{"formula": "melt-quenched amorphous InGaZnO4 (quench rate 270 K/ps)", "case": "O atom (of a hydroxyl; neighbours Zn at 1.86 Å (which has 3 O), Zn at 1.96 Å (5 O); H at 0.983 Å; 0.98 Å from the defect) at interstitial H (charge +1; as a hydroxyl; nearest metals Zn at 2.3 Å, Zn at 2.4 Å, Ga at 2.5 Å, Ga at 2.8 Å and In at 3.2 Å)", "xc": "HSE06 on r²SCAN geometries", "remark": "such values missed their lab check; a learned potential made the glass", "¹⁷O quadrupolar coupling constant C_Q [MHz]": 6.45, "asymmetry parameter η of the electric field gradient tensor": 0.34}